| Formula | System | Theory | Remark | Quadrupole coupling C_Q of ⁷¹Ga [MHz] | Field-gradient asymmetry η |
|---|---|---|---|---|---|
| low-density a-InGaZnO4 model with ρ = 4.75 g·cm⁻³ | Ga atom (with a share of the trapped electrons; neighbours O at 1.82, 1.85 and 1.87 Å; nearest metal In at 2.62 Å; 1.87 Å from the defect) at an O vacancy (charge 0; the missing O was bonded to 2 In and 1 Ga; nearest metals Ga at 1.9 Å, In at 1.9 Å, In at 2.4 Å, Zn at 3.3 Å and Zn at 3.4 Å) | DFT-r2SCAN | such values missed their lab check; a learned potential made the glass; the structure isn't a minimum in HSE06 | 11.8 | 0.63 |